DFT results

[HSE06-D3(BJ)//r2SCAN+rVV10 with a ωB97M-V cluster correction] a-SiO2 with 2.1 OSiMe3/nm² and 2.1 OH/nm², etch step (*O)3Si(OH) + HF(g) + NH3(g) → (*O)3SiF + H2O(g) + NH3(g) (HF replacing OH, with NH3 as the proton's relay), at the Si that starts bonded to O at 1.60, O at 1.61, O at 1.62 and O at 1.65 Å, whose 1.62 Å bond breaks, 1.45 nm² cell (remark: not checked against measurements; a proton is already shared or passed in the adsorbed state; one patch of a glass that a learned potential made; one site of one small amorphous model): pre-reaction coadsorption energy of the two molecules (negative values indicate binding) = -1.31 eV